Relaxed structures from a DFT study of the gas-phase ligand exchange TiH2F2 + BH3 → TiH3F + BH2F

They can include metastable forms and fragments. Learned potentials proposed many of the starting structures.

The reactants' complex (1 B, 2 F, 5 H and 1 Ti atoms, singlet), relaxed in ωB97X-D3(BJ):
9
pbc="F F F"
Ti 0.071 -0.905 0.117
F 1.469 -1.749 -0.518
F -0.493 -1.623 1.612
H -1.111 -1.373 -0.94
H -0.803 0.535 -0.759
B 0.019 1.212 -0.054
H 1.118 0.715 -0.367
H -0.059 2.39 -0.191
H -0.211 0.799 1.1
